Formula; Symmetry; Method; Remark; Mixing energy relative to Pt₂BiSn and Au₂BiSn in the P-6m2 structure [meV per atom]
PtAuBiSn; P3m1; r²SCAN; doubtful: the cell and its end members may not have kept one structure; -1.108